Calculated properties

## silicon [C2/m]
r2SCAN results
average on-site force constant of Si: 216 N/m

## TaMg2N3 [Cmc2_1]
r2SCAN results
average on-site force constant of Mg: 158 N/m
average on-site force constant of Ta: 645 N/m
average on-site force constant of N: 280 N/m